Calculated properties

Q: What does hybrid DFT (HSE06) give for a nitrogen-for-oxygen substitution in monoclinic ZrO2 (P2_1/c, no. 14) (charge +2, spin 1/2, on the O site with 3 Zr at a mean 2.09 Å, about C1 symmetry, nucleus: Zr with 7 O at 2.07 to 2.30 Å, 3.13 Å from the atom with the most spin)?
A: The quadrupolar coupling constant of ⁹¹Zr is -43.8 MHz, the asymmetry parameter η is 0.08, the Voronoi spin population of the atom is 0.006 electrons, the local s-channel spin population (PAW-sphere projection) is 0.002 electrons, the site-projected net spin of p character (PAW sphere) is 0.001 electrons and the d-orbital spin population in the atom's PAW sphere is 0.003 electrons.

Q: What does PBEsol on HSE06 geometries give for a zirconium–oxygen divacancy in ordered Hf0.5Zr0.5O2 (Pc, no. 7) (polar orthorhombic phase, Hf and Zr in alternate (001) planes, charge -1, spin 1/2, on the O site with 1 Hf and 2 Zr at a mean 2.11 Å, about C1 symmetry, nucleus: Zr with 7 O at 2.07 to 2.27 Å, 3.79 Å from the atom with the most spin) (remark: this charge is never the stable one)?
A: The quadrupolar coupling constant of ⁹¹Zr is 16.0 MHz and the Voronoi spin population of the atom is 0.006 electrons.